Compound, Space group, Functional, Magnetic moment per atom [μB/atom]
HgZn2O3, Pc, r2SCAN+rVV10, 0.0